Computed values

We ran DFT-r2SCAN on a Re dopant on an In site in zinc-blende indium phosphide (F-43m, no. 216) (net spin 1 μB at charge +1 and 0 μB at charge 0) (remark: such barriers missed their lab check, and real ones can be far lower) and found that its Eb,n (classical, CC diagram, q = +1 before capture) is 0.82 eV, its Marcus-theory energy barrier to electron capture, initial charge +1 is 0.92 eV and its non-radiative hole-capture barrier by Marcus theory, starting from charge state 0 is 0.24 eV.
When Se on O's site in β-Ga2O3 (C2/m) (on the O site with 4 Ga neighbours at a mean 2.01 Å, net spin 0 μB at charge +4 and 1 μB at charge +3, in a metastable form at charge +3) is calculated with HISS (remark: it has rearranged away from the named sites; one charge is never the lowest (negative U); an unsure charge correction; from an extrapolated curve; such barriers missed their lab check, and real ones can be far lower), the Eb,n (classical, CC diagram, q = +4 before capture) is 0.00 eV and the Marcus-theory energy barrier to electron capture, initial charge +4 is 0.00 eV.
We ran DFT-HSE06 on Os on Zn's site in wurtzite ZnO (P63mc) (net spin 1 μB at charge +3 and 0 μB at charge +2) (remark: such barriers missed their lab check, and real ones can be far lower) and found that its Eb,n (classical, CC diagram, q = +3 before capture) is 0.13 eV, its Marcus-theory energy barrier to electron capture, initial charge +3 is 0.15 eV and its non-radiative hole-capture barrier by Marcus theory, starting from charge state +2 is 0.01 eV.
When a Ti dopant on a Hf site complexed with H in an interstitial position in m-hafnium oxide (net spin 0 μB at charge +1 and 1 μB at charge 0, in a metastable form at charge +1) is calculated with DFT-r2SCAN (remark: such barriers missed their lab check, and real ones can be far lower), the Eb,n (classical, CC diagram, q = +1 before capture) is 0.19 eV and the Marcus-theory energy barrier to electron capture, initial charge +1 is 0.17 eV.
When Ca on Ga's site next to P on N's site in wurtzite GaN (P63mc) (net spin 1 μB at charge +2 and 0 μB at charge +1, in a metastable form at charge +1) is calculated with HISS (remark: it has rearranged away from the named sites; one charge is never the lowest (negative U); from an extrapolated curve; such barriers missed their lab check, and real ones can be far lower), the classical activation energy for hole capture at charge +1, from the CC diagram is 0.03 eV.
We ran HISS on a S dopant on an O site complexed with H in an interstitial position in low quartz (silica) (net spin 0 μB at charge +1 and 1 μB at charge 0, in a metastable form at charge 0) (remark: a lower electronic state was found; one charge is never the lowest (negative U); one vibration describes it poorly; from an extrapolated curve; such barriers missed their lab check, and real ones can be far lower) and found that its Eb,n (classical, CC diagram, q = +1 before capture) is 0.01 eV.
We ran DFT-HSE06 on a Cr dopant on a Ti site in tetragonal strontium titanate (net spin 2 μB at charge 0 and 3 μB at charge -1) (remark: the carrier changes its orbital on the way; depends on the cell's size; may include a distortion of the host itself; from an extrapolated curve; such barriers missed their lab check, and real ones can be far lower) and found that its classical activation energy for hole capture at charge -1, from the CC diagram is 0.01 eV.
We ran HISS on a Ni dopant on a Si site in disilicon dinitride oxide (Cmc21, no. 36) (net spin 4 μB at charge 0 and 3 μB at charge -1) (remark: the spin is unsure; from an extrapolated curve; such barriers missed their lab check, and real ones can be far lower) and found that its classical activation energy for hole capture at charge -1, from the CC diagram is 0.12 eV.
When Ge on Al's site in α-Al2O3 (R-3c) (net spin 0 μB at charge +1 and 1 μB at charge 0) is calculated with DD-r2SCAN (remark: one charge is never the lowest (negative U); from an extrapolated curve; such barriers missed their lab check, and real ones can be far lower), the Eb,n (classical, CC diagram, q = +1 before capture) is 0.07 eV.
When a C dopant on a Si site in β-silicon nitride (net spin 1 μB at charge +1 and 0 μB at charge 0) is calculated with DD-r2SCAN (remark: one vibration describes it poorly; from an extrapolated curve; such barriers missed their lab check, and real ones can be far lower), the classical activation energy for hole capture at charge 0, from the CC diagram is 0.04 eV and the non-radiative hole-capture barrier by Marcus theory, starting from charge state 0 is 0.02 eV.
When an Ag dopant on a Ge site in rutile germanium dioxide (net spin 0 μB at charge +1 and 1 μB at charge 0, in a metastable form at charge +1) is calculated with DFT-HSE06 (remark: from an extrapolated curve; such barriers missed their lab check, and real ones can be far lower), the Eb,n (classical, CC diagram, q = +1 before capture) is 1.08 eV.
When a substitutional Sb atom complexed with the Si self-interstitial in silicon-I (net spin 0 μB at charge +1 and 1 μB at charge 0, in a metastable form at charge +1 and 0) is calculated with HISS (remark: from an extrapolated curve; such barriers missed their lab check, and real ones can be far lower), the Eb,n (classical, CC diagram, q = +1 before capture) is 0.16 eV.
When a Mn dopant on an Al site in wurtzite aluminum nitride (P63mc, no. 186) (net spin 4 μB at charge 0 and 5 μB at charge -1) is calculated with DFT-r2SCAN (remark: such barriers missed their lab check, and real ones can be far lower), the Eb,n (classical, CC diagram, q = 0 before capture) is 1.34 eV, the Marcus-theory energy barrier to electron capture, initial charge 0 is 1.38 eV and the non-radiative hole-capture barrier by Marcus theory, starting from charge state -1 is 0.56 eV.
When Ti on In's site next to a vacancy of O in bixbyite In2O3 (Ia-3) (on the In site with 6 O neighbours at a mean 2.19 Å, net spin 1 μB at charge +2 and 0 μB at charge +1, in a metastable form at charge +1) is calculated with HISS (remark: a lower state was found; one charge is never the lowest (negative U); the pair isn't bound at some charges; the host also self-traps holes; such barriers missed their lab check, and real ones can be far lower), the classical activation energy for hole capture at charge +1, from the CC diagram is 1.24 eV.
When vanadium (V, which isn't a vacancy) on B's site in cubic BAs (F-43m) (net spin 2 μB at charge 0 and 3 μB at charge -1, in a metastable form at charge -1) is calculated with DD-r2SCAN (remark: from an extrapolated curve; such barriers missed their lab check, and real ones can be far lower), the Eb,n (classical, CC diagram, q = 0 before capture) is 0.00 eV.
We ran DD-r2SCAN on a S dopant on an As site complexed with an As vacancy defect in zinc-blende gallium arsenide (F-43m, no. 216) (net spin 1 μB at charge +1 and 0 μB at charge 0) (remark: one charge is never the lowest (negative U); one vibration describes it poorly; from an extrapolated curve; such barriers missed their lab check, and real ones can be far lower) and found that its classical activation energy for hole capture at charge 0, from the CC diagram is 0.01 eV and its non-radiative hole-capture barrier by Marcus theory, starting from charge state 0 is 0.00 eV.
When an In vacancy defect in IGZO (P2/m, no. 10) (with its cations ordered, on the In site with 6 O neighbours at a mean 2.19 Å, net spin 1 μB at charge 0 and 2 μB at charge -1, in a metastable form at charge 0) is calculated with DD-r2SCAN (remark: may be a broken-symmetry spin state; one charge is never the lowest (negative U); the carrier's state changes on the way, so the curve is extrapolated; from an extrapolated curve; such barriers missed their lab check, and real ones can be far lower), the Eb,n (classical, CC diagram, q = 0 before capture) is 0.36 eV.
When Cr on Sn's site in rutile SnO2 (P42/mnm) (net spin 2 μB at charge 0 and 3 μB at charge -1) is calculated with DFT-HSE06 (remark: such barriers missed their lab check, and real ones can be far lower), the Eb,n (classical, CC diagram, q = 0 before capture) is 0.03 eV, the Marcus-theory energy barrier to electron capture, initial charge 0 is 0.04 eV, the classical activation energy for hole capture at charge -1, from the CC diagram is 0.21 eV and the non-radiative hole-capture barrier by Marcus theory, starting from charge state -1 is 0.19 eV.
When a N dopant on an O site in anatase titanium dioxide (I41/amd, no. 141) (net spin 1 μB at charge +2 and 0 μB at charge +1, in a metastable form at charge +1) is calculated with DD-r2SCAN (remark: one charge is never the lowest (negative U); it has rearranged away from the named sites; a lower electronic state was found; one vibration describes it poorly; such barriers missed their lab check, and real ones can be far lower), the Eb,n (classical, CC diagram, q = +2 before capture) is 0.04 eV and the Marcus-theory energy barrier to electron capture, initial charge +2 is 0.03 eV.
We ran DFT-r2SCAN on a Cu dopant on a Ga site in zinc-blende gallium phosphide (F-43m, no. 216) (net spin 2 μB at charge 0 and 1 μB at charge -1) (remark: from an extrapolated curve; such barriers missed their lab check, and real ones can be far lower) and found that its classical activation energy for hole capture at charge -1, from the CC diagram is 0.15 eV.
When Au on Cd's site in zinc-blende CdTe (F-43m) (net spin 1 μB at charge 0 and 0 μB at charge -1) is calculated with DFT-HSE06 (remark: from an extrapolated curve; such barriers missed their lab check, and real ones can be far lower), the classical activation energy for hole capture at charge -1, from the CC diagram is 0.12 eV.
We ran DFT-HSE06 on a vacancy of O in rhombohedral LaAlO3 (R-3c) (net spin 0 μB at charge +2 and 1 μB at charge +1) (remark: such barriers missed their lab check, and real ones can be far lower) and found that its Eb,n (classical, CC diagram, q = +2 before capture) is 0.10 eV, its Marcus-theory energy barrier to electron capture, initial charge +2 is 0.10 eV, its classical activation energy for hole capture at charge +1, from the CC diagram is 1.35 eV and its non-radiative hole-capture barrier by Marcus theory, starting from charge state +1 is 1.09 eV.
When Ag on Ga's site in CuAu-I ordered InGaAs2 (P-4m2) (net spin 0 μB at charge 0 and 1 μB at charge -1) is calculated with HISS (remark: the spin is unsure; such barriers missed their lab check, and real ones can be far lower), the Eb,n (classical, CC diagram, q = 0 before capture) is 0.87 eV, the Marcus-theory energy barrier to electron capture, initial charge 0 is 1.39 eV, the classical activation energy for hole capture at charge -1, from the CC diagram is 0.07 eV and the non-radiative hole-capture barrier by Marcus theory, starting from charge state -1 is 0.03 eV.
When a Si dopant on a Hf site complexed with an O vacancy defect in HZO (Pc, no. 7) (on the O site with 2 Hf + 1 Zr neighbours at a mean 2.11 Å, net spin 0 μB at charge +2 and 1 μB at charge +1) is calculated with DD-r2SCAN (remark: one charge is never the lowest (negative U); from an extrapolated curve; such barriers missed their lab check, and real ones can be far lower), the Eb,n (classical, CC diagram, q = +2 before capture) is 0.08 eV.
We ran HISS on a Si vacancy defect complexed with F in an interstitial position in 4H-silicon carbide (P63mc, no. 186) (on the quasi-cubic site of Si, net spin 2 μB at charge -1 and 1 μB at charge -2) (remark: the spin is unsure; from an extrapolated curve; such barriers missed their lab check, and real ones can be far lower) and found that its Eb,n (classical, CC diagram, q = -1 before capture) is 0.07 eV.
When a vanadium dopant on a Zr site in monoclinic zirconia (net spin 1 μB at charge +2 and 0 μB at charge +1) is calculated with HISS (remark: the same atoms are lower as another defect; the host also self-traps holes; such barriers missed their lab check, and real ones can be far lower), the classical activation energy for hole capture at charge +1, from the CC diagram is 0.04 eV and the non-radiative hole-capture barrier by Marcus theory, starting from charge state +1 is 0.04 eV.
We ran DFT-HSE06 on a Si-on-Hf antisite in hafnon (hafnium silicate) (net spin 2 μB at charge +2 and 1 μB at charge +1) (remark: the same atoms are lower as another defect; a real capture probably passes through an excited state; such barriers missed their lab check, and real ones can be far lower) and found that its classical activation energy for hole capture at charge +1, from the CC diagram is 0.09 eV and its non-radiative hole-capture barrier by Marcus theory, starting from charge state +1 is 0.09 eV.